Computed values

r2SCAN meta-GGA predicts that Cu24Ge7Te (space group Imm2) has an E_f of 0.05 eV atom⁻¹.
r2SCAN meta-GGA gives BaGePd (space group P213, No. 198) an E_f of -0.82 eV atom⁻¹.
r2SCAN+rVV10 gives Cd13Te16Tl2 (space group P-4m2, No. 115) an E_f of -0.45 eV atom⁻¹.
r2SCAN+rVV10 gives ordered In0.5Ga0.5S (space group Pmn21, No. 31) an E_f of -0.69 eV atom⁻¹.
DFT (PBEsol) gives Ca2Ge3Li (space group Pnnm, No. 58) an E_f of -0.61 eV atom⁻¹.
SCAN gives NbO5V (space group P4/n, No. 85) an E_f of -2.74 eV atom⁻¹.
optB86b-vdW gives As2MoTe2 (space group P3, No. 143) an E_f of -0.12 eV atom⁻¹.
r2SCAN+rVV10 predicts that rock-salt holmium monotelluride has an E_f of -1.50 eV atom⁻¹.
r2SCAN meta-GGA gives C3Ta2W (space group P63mc, No. 186) an E_f of -0.46 eV atom⁻¹.
r2SCAN+rVV10 predicts that As3Ca5 (space group P63/mcm, No. 193) has an E_f of -1.32 eV atom⁻¹.
r2SCAN+U gives Mg3NiO4 (space group Pmmn, No. 59) an E_f of -2.34 eV atom⁻¹.
r2SCAN+U predicts that Ni3O2(BO3) (space group Pbam) has an E_f of -1.61 eV atom⁻¹.